formula	space group	case	method	work function Φ [eV]
HfAsN	Cmcm	(010) surface	r2SCAN	5.00
KCuAu4	Cmmm	(201) surface	r2SCAN	3.96
Y2Ir	Fm-3m	(111) surface	r2SCAN	2.64
Ta3W	Immm	(010) surface	r2SCAN	4.84
Sc4Hf2N5	C2/m	(131) surface	r2SCAN	2.51
MnFe	Pmma	(001) surface	r2SCAN	4.06
Ta3PbC2S2	P63/mmc	(0001) surface	r2SCAN	3.49
lanthanum disilicide	P6/mmm	(11-20) surface	r2SCAN	3.50
ScNbCoAl3	P63mc	(10-10) surface	r2SCAN	3.78
IrAlGe	F-43m	(110) surface	r2SCAN	4.66
SrCa2CuZn2Si3	Cmcm	(302) surface	LDA	3.94
cobalt(II) telluride	P-3m1	(0001) surface	r2SCAN	4.51
TaIr4Ge	I4/mmm	(001) surface	r2SCAN	4.66
Ti2Ir3Al	P-3m1	(11-20) surface	r2SCAN	4.66
Pb2Sc5Hf2N6	P63/mmc	(0001) surface	r2SCAN	4.60
Ga2Ti4N3	P-3m1	(01-15) surface	r2SCAN	3.58